Calculations on Sr3Cl2F4 (001) (P4/nmm) with r²SCAN+rVV10 yield a surface energy of 0.33 J/m2. With r²SCAN+rVV10, we obtain for MgHf2N2Se2 (01-15) (R-3m) a surface energy of 0.92 J/m2. Calculations on Mg3Ni20B6 (111) (Fm-3m) (non-spin-polarized) with r2SCAN yield a surface energy of 2.23 J/m2. With r2SCAN, we obtain for the (001) surface of NiScGa15Sn7O40 (Pm) (no spin) (remark: may be polar) a surface energy of 1.14 J/m2. With r2SCAN, we obtain for the (111) surface of Sr2ThO4 (Pbam) a surface energy of 0.96 J/m2. With r2SCAN, we obtain for Sr2Th3Si3C (10-12) (P6_3/mcm) a surface energy of 0.93 J/m2. Calculations on Hf2Sb (112) (I4/mmm) with PBEsol yield a surface energy of 1.41 J/m2. With r2SCAN, we obtain for Cs3WAsSe3 (011) (Pnma) (remark: perhaps lowered by a distortion) a surface energy of 0.21 J/m2.